DFT results

When BaH6MgSr (space group P3m1, no. 156) is calculated with PBEsol, the mean electron effective mass is 0.40 m_e. We ran AM05 on BaCd2Rb2S4 (space group C2/m, no. 12) (remark: doubtful: it includes the strain energy of another functional's geometry) and found that its formation energy is -1.2 eV/atom.